First-principles data

- SrFe(AsO4)2 (space group C2/m, #12): r2SCAN+U spacing between the uppermost valence band and the next one of like spin 0.05 eV